First-principles data

Q: What does hybrid DFT (HSE06) give for the (11-20) surface plane of Ca2LaZn2Ga2 (space group R-3m) (slab thickness = 4.4 Å) (remark: doubtful: it includes the strain energy of another functional's geometry)?
A: The E_surf is 0.9 J/m2.

Task: estimate the hybrid DFT (HSE06) result for the point defect Vac_Cs^{×} in CsFe2S3 (space group C2/m) (relative to the pure elements, supercell of 24 atoms) (remark: doubtful: it includes the strain energy of another functional's geometry).
Answer: E_f 4.3 eV

Q: What does TASK give for the (11-20) surface plane of KGdTe2 (space group R-3m) (slab thickness = 8.9 Å)?
A: The maximum site-projected spin moment is 6.809 μ_B.

Q: What does PET-OMat-S (machine-learned potential) give for the point defect Vac_In^{×} in Ag6InAl (space group R-3) (relative to the pure elements, supercell of 32 atoms)?
A: The E_f is 1.1 eV.

Q: What does DFT (r2SCAN) give for Si substituting for Al (site 1 of 3) in PtCuAl6 (space group Pmmm) (1 in 24)?
A: The energy of substitution is 0.5 eV.

Task: estimate the GFN1-xTB (tight binding) result for the point defect Ta_Nb (site 1 of 3) in Nb2SSe3 (space group P-6m2) (1 in every 12 substituted).
Answer: density of states within about 0.4 eV of the Fermi energy 1.112 states/eV per atom

Q: What does hybrid DFT (HSE06) give for the point defect Pt_Hf in tetragonal SrHfO3 (12.5% Pt-doped)?
A: The a-axis lattice constant is 5.721 Å, the unit-cell edge length c is 8.242 Å, the ⟨d⟩ from the doped site to its 6 NNs is 2.019 Å and the lattice volume change on a per-atom basis is -1.425 %.

Q: What does DFT (PBEsol) give for the (001) surface plane of YMoO3 (space group Pnma) (slab thickness = 10.4 Å) (remark: not the ground state; doubtful)?
A: The net spin moment is 0.0 Bohr magnetons per atom.